Task: estimate the r²SCAN on HSE06 geometries result for a vacancy of Si in α-quartz SiO2 in P3221 (charge -1, spin 1/2, about C1 symmetry, nucleus: O with 1 Si at 1.64 Å, with the most spin) (remark: this charge is never the stable one).
Answer: ¹⁷O nuclear quadrupole coupling e²Qq/h -13.3 MHz and site spin magnetisation (Voronoi-cell integration) 0.814 electrons

Task: estimate the r²SCAN on HSE06 geometries result for Al on Hf's site in HfO2 in Pca21 (charge 0, spin 1/2, about C1 symmetry, nucleus: O with 3 Hf at 2.02 to 2.10 Å, 2.8 Å from the atom with the most spin) (remark: a lower, rearranged state exists; the electron may be partly the host's own).
Answer: ¹⁷O nuclear quadrupole coupling e²Qq/h -1.08 MHz and site spin magnetisation (Voronoi-cell integration) 0.018 electrons

Q: What does r²SCAN on HSE06 geometries give for Ni substituting for Ga in beta-gallium sesquioxide (charge -1, spin 1, on the Ga site with 6 O at a mean 2.00 Å, about Cs symmetry, nucleus: O with 3 Ga at 1.84 to 2.03 Å and 1 Ni at 2.06 Å, 2.06 Å from the atom with the most spin)?
A: The ¹⁷O nuclear quadrupole coupling e²Qq/h is -2.95 MHz and the site spin magnetisation (Voronoi-cell integration) is 0.048 electrons.

Task: estimate the PBEsol on HSE06 geometries result for a C interstitial defect in monoclinic zirconium(IV) oxide in P2_1/c (charge +1, spin 1/2, about C1 symmetry, nucleus: O with 3 Zr at 2.02 to 2.13 Å, 2.56 Å from the atom with the most spin) (remark: this charge is never the stable one; the sign means little, as η is near 1).
Answer: ¹⁷O nuclear quadrupole coupling e²Qq/h -0.67 MHz

Task: estimate the r²SCAN on HSE06 geometries result for a complex of a native O interstitial and a native O interstitial in α-aluminum(III) oxide in R-3c (charge +1, spin 1/2, about C1 symmetry, nucleus: O with 1 O at 1.33 Å and 2 Al at 1.82 to 2.16 Å, 1.33 Å from the atom with the most spin).
Answer: ¹⁷O nuclear quadrupole coupling e²Qq/h -15.6 MHz and site spin magnetisation (Voronoi-cell integration) 0.245 electrons

Q: What does r²SCAN on HSE06 geometries give for C substituting for O in monoclinic HfZrO4 (hafnium zirconate) in Pc (polar orthorhombic phase, Hf and Zr in alternate (001) planes, charge +1, spin 1/2, on the O site with 2 Hf and 2 Zr at a mean 2.19 Å, about C1 symmetry, nucleus: O with 2 Zr at 2.04 to 2.27 Å and 1 Hf at 2.08 Å, 2.57 Å from the atom with the most spin) (remark: this charge is never the stable one)?
A: The ¹⁷O nuclear quadrupole coupling e²Qq/h is 1.60 MHz and the site spin magnetisation (Voronoi-cell integration) is 0.042 electrons.

Q: What does r²SCAN on HSE06 geometries give for Mg substituting for Ti in tetragonal strontium titanium trioxide (charge -1, spin 1/2, about C1 symmetry, nucleus: O with 2 Ti at 1.88 to 2.03 Å and 2 Sr at 2.63 to 2.66 Å, 2.77 Å from the atom with the most spin) (remark: this charge is never the stable one; some of the distortion may be the host's own)?
A: The ¹⁷O nuclear quadrupole coupling e²Qq/h is -1.07 MHz and the site spin magnetisation (Voronoi-cell integration) is 0.023 electrons.

Q: What does HSE06 give for a complex of a H interstitial defect and N substituting for O in cubic diindium trioxide (charge +1, spin 1/2, about C1 symmetry, nucleus: O with 4 In at 2.12 to 2.23 Å, 2.89 Å from the atom with the most spin) (remark: this charge is never the stable one; the sign means little, as η is near 1)?
A: The ¹⁷O nuclear quadrupole coupling e²Qq/h is -2.14 MHz and the EFG asymmetry (Vxx − Vyy)/Vzz is 0.92.

Task: estimate the r²SCAN on HSE06 geometries result for a vacancy on the O sublattice in hafnon (hafnium(IV) silicate) (charge -1, spin 1/2, about Cs symmetry, nucleus: O with 1 Si at 1.62 Å and 2 Hf at 2.10 to 2.24 Å, 2.24 Å from the atom with the most spin, mean of 2 alike) (remark: this charge is never the stable one).
Answer: ¹⁷O nuclear quadrupole coupling e²Qq/h -2.88 MHz and site spin magnetisation (Voronoi-cell integration) 0.040 electrons

Task: estimate the r²SCAN on HSE06 geometries result for Tc substituting for Ga in monoclinic InGaZnO4 (indium gallium zinc oxide) in P2/m (Ga and Zn ordered in rows, charge +2, spin 1, about Cs symmetry, nucleus: O with 1 Tc at 1.83 Å, 1 Ga at 2.01 Å and 1 Zn at 2.11 Å, 1.83 Å from the atom with the most spin, mean of 2 alike).
Answer: ¹⁷O nuclear quadrupole coupling e²Qq/h 5.99 MHz and site spin magnetisation (Voronoi-cell integration) 0.105 electrons